{"formula": "SrMgO₂", "sg": "P4/nmm, tetragonal", "case": "in the unit cell of BaMgO₂", "xc": "r²SCAN", "avg. NN distance rNN [Å]": 2.175, "average distance from the Sr site to its 14 nearest neighbors [Å]": 3.110}
{"formula": "YInSc₂Al₂N₆", "sg": "Cm, monoclinic", "case": "shear strain of +4.5% between the [001] and [010] directions", "xc": "r²SCAN", "avg. NN distance rNN [Å]": 2.133, "smallest first-neighbour distance of indium [Å]": 2.245, "maximum first-shell bond length around indium [Å]": 2.383}
{"formula": "ScMnNiPt", "sg": "F-43m, cubic", "case": "in the unit cell of ScMnRhPt", "xc": "r²SCAN", "avg. NN distance rNN [Å]": 2.736, "average distance from the Ni site to its 8 nearest neighbors [Å]": 2.736}
{"formula": "BaCuAlSi2", "sg": "I-4m2", "case": "+1.6% uniaxial strain along [001], other dimensions held", "xc": "r²SCAN", "avg. NN distance rNN [Å]": 2.722, "smallest first-neighbour distance of silicon [Å]": 2.557, "maximum first-shell bond length around silicon [Å]": 2.570}